Within WC, the (010) surface of Cd2HgSTe2 in Imm2 (6.7 Å film) is found to have an electron affinity of 4.20 eV.

the (110) tetragonal SrC2 surface in I4/mmm (5.8 Å thick) was studied in r2SCAN+D3(BJ), where its electron affinity equals 2.50 eV.

A two-dimensional (2D) nanosheet of tetragonal CaSnF2I2 in P4mm (number of layers: 1) was studied in HSE06@PBE (remark: doubtful), where its electron affinity equals 3.38 eV.

Within HSE06@PBE, the (11-20) rhombohedral KAsF6 surface in R-3 (3.7 Å thick) is found to have an electron affinity of 2.86 eV.

Within PBE, the (11-20) rhombohedral PbSnSeTe surface in R3m (6.6 Å thick) is found to have an electron affinity of 3.97 eV.

the (11-20) rhombohedral Ga2GeTe surface in R3m (4.2 Å thick) was studied in PBE, where its electron affinity equals 3.67 eV.

Br at the S position (site 2 of 3) in a sheet of W2MoS3Se3 (substitution level 1/9) was studied in PBE, where its electron affinity equals 3.80 eV.

A two-dimensional (2D) nanosheet of Al3In2GaTe3Se3 was studied in PBEsol (remark: doubtful), where its electron affinity equals 3.58 eV.

Within PBEsol, the (10-10) surface of wurtzite AlN in P63mc (13.5 Å film) is found to have an electron affinity of 2.97 eV. As measured, AlN (wurtzite, P63mc) has an electron affinity of 1.9 eV (298 K).

the (001) orthorhombic SrSnO3 surface in Pnma (11.6 Å thick) was studied in PBE+D3, where its electron affinity equals 4.95 eV.

the (11-20) rhombohedral Sr2N surface in R-3m (7.7 Å thick) was studied in PBE, where its electron affinity equals 2.04 eV.

Within r2SCAN, the (100) orthorhombic Li2GeO3 surface in Cmc2_1 (14.5 Å thick) is found to have an electron affinity of 1.97 eV.

Within PBE+D3(BJ), a sheet of As2Te3 is found to have an electron affinity of 3.39 eV.

A two-dimensional (2D) nanosheet of Sc2Ge2S5 was studied in WC, where its electron affinity equals 5.19 eV.

Within PBEsol, the (11-20) hexagonal LiScS2 surface in P-6m2 (17.4 Å thick) is found to have an electron affinity of 3.83 eV.

A two-dimensional (2D) nanosheet of rhombohedral Bi2Te3 in R-3m (number of layers: 1) was studied in r2SCAN+rVV10, where its electron affinity equals 4.33 eV. In experiments on Bi2Te3 (R-3m), the electron affinity is 5.2 eV.

the (010) monoclinic Cu2GeSe3 surface in Cc (17.9 Å thick) was studied in r2SCAN, where its electron affinity equals 4.65 eV.

Within r2SCAN, the (11-20) rhombohedral LiSbO3 surface in R-3 (10.4 Å thick) is found to have an electron affinity of 4.76 eV.

Within r2SCAN, the (11-20) rhombohedral LiGaTe2 surface in R3m (19.8 Å thick) is found to have an electron affinity of 4.75 eV.

the (100) tetragonal Mg3H2Cl4 surface in I4/mmm (14.6 Å thick) was studied in PBEsol, where its electron affinity equals 3.39 eV.

the (0001) rhombohedral CoAlO3 surface in R-3 (8.6 Å thick) was studied in PBE, where its electron affinity equals 5.48 eV.

the (0001) alpha-Ga2O3 surface (6.7 Å thick) was studied in HSE06@PBE, where its electron affinity equals 3.67 eV. Experiment gives Ga2O3 (β) an electron affinity of 4 eV (bulk).

Within PBE0@PBE, the (100) monoclinic In2Ga3As5 surface in C2 (18.5 Å thick) is found to have an electron affinity of 3.40 eV.

Within PBE, the (010) orthorhombic Sr2HfO4 surface in Pbam (5.2 Å thick) is found to have an electron affinity of 1.59 eV.